Q: What does r2SCAN give for the (010) surface of Cu3POSe3 (Cm) (ending in CuPOSe over Cu and, on the other side, ending in Cu over Se)?
A: The avg. surface energy γs is 0.36 J m⁻² and the mean surface stress (fxx + fyy)/2 (tension positive) is 0.3 N/m.

Task: estimate the r2SCAN result for a (110)-oriented tetragonal CuFe₂InSe₄ surface (I-42m) (Se termination above 2 Fe and, on the other side, CuInSe₂ termination above Se).
Answer: avg. surface energy γs 0.40 J m⁻² and mean surface stress (fxx + fyy)/2 (tension positive) 0.3 N/m

Q: What does r2SCAN give for the (111) surface of Bi3PdO7 (C2221) (ending in O over O and Pd and, on the other side, ending in O over Bi)?
A: The avg. surface energy γs is 0.55 J m⁻² and the mean surface stress (fxx + fyy)/2 (tension positive) is 0.6 N/m.

Task: estimate the r2SCAN result for a (10-10)-oriented hexagonal Sc₃AuGa₅ surface (P-62m) (a half layer of ScAuGa termination above Ga).
Answer: avg. surface energy γs 1.28 J m⁻² and mean surface stress (fxx + fyy)/2 (tension positive) 2.0 N/m